Computed values

According to DFT (r2SCAN), Sn2Ga2Mg5 in #64 has a bandwidth of hyperbolic dispersion of 0.00 eV and an interband ε2 averaged over 800–2500 nm of 61. According to DFT (r2SCAN), C15 Mg2Pr has a bare intraband plasma frequency ħω_p of 3.47 eV, a lowest plasmon energy of 10.93 eV, a localized surface plasmon resonance quality factor −ε1/ε2 at 633 nm of 0.44, a total solar absorptance of an opaque surface of 36 %, a light transmittance τv of a 10 nm layer of 30 % and an interband ε2 averaged over 800–2500 nm of 46. At the r2SCAN+rVV10 level, Nb4InTe4Se4 in #160 shows an In 5s PDOS per atom integrated over occupied states of 1.1, a DOS-weighted average of E − E_VBM over occupied In 5s states of -6.51 eV, an In 5p PDOS per atom integrated over occupied states of 1.8, a Nb 4d PDOS per atom integrated over occupied states of 4.1, a DOS-weighted average of E − E_VBM over occupied Nb 4d states of -2.33 eV and a Te 5s PDOS per atom integrated over occupied states of 1.7. At the DFT (r2SCAN) level, V12MoGe3 in Pmmm shows a minimum V–V interatomic distance of 2.32 Å, a first-neighbor distance r(V–Ge) of 2.64 Å and a first-neighbor distance r(V–Mo) of 2.64 Å.